Simulation summary

Q: What does r²SCAN+U give for CuAl2O4 (Cm)?
A: The mean atoms-in-molecules (AIM) charge on Cu is 1.23 e, the mean atoms-in-molecules (AIM) charge on Al is 2.58 e and the mean atoms-in-molecules (AIM) charge on O is -1.60 e.

Q: What does r2SCAN give for hexagonal Al3 Ba3 Ga2 (No. 194)?
A: The mean atoms-in-molecules (AIM) charge on Ba is 1.08 e, the mean atoms-in-molecules (AIM) charge on Ga is -1.56 e and the mean atoms-in-molecules (AIM) charge on Al is -0.04 e.

Q: What does r2SCAN give for orthorhombic In9 Ni4 Pr11 (No. 65)?
A: The mean atoms-in-molecules (AIM) charge on Pr is 1.22 e, the mean atoms-in-molecules (AIM) charge on Ni is -1.15 e and the mean atoms-in-molecules (AIM) charge on In is -0.98 e.

Task: estimate the r2SCAN result for monoclinic Mo3 Ti1 V1 W1 (No. 11).
Answer: mean atoms-in-molecules (AIM) charge on Ti 1.18 e, mean atoms-in-molecules (AIM) charge on V 0.63 e, mean atoms-in-molecules (AIM) charge on W -0.62 e and mean atoms-in-molecules (AIM) charge on Mo -0.40 e